Calculated properties

formula	symmetry	case	theory	remark	result
ordered Hg0.25Zn0.75Se0.5Te0.5	P3m1, no. 156	-1.5% uniaxial strain along [11-20]	SevenNet-0+D3(BJ) (machine-learned potential)	-	lowest ω_opt(Γ) (< 0 if imaginary) 21.94 cm⁻¹
Ag4Sr	I4/mmm, no. 139	-	GGA-PBEsol	-	formation energy -0.10 eV per atom
Cd2S2TeZn	P3m1, no. 156	-	r²SCAN	without LO-TO splitting	ω_max(Γ) 297 cm⁻¹
In6GaP4As3	R3m	-	PET-OMat-S (machine-learned potential)	without LO-TO splitting	ω_max(Γ) 311 cm⁻¹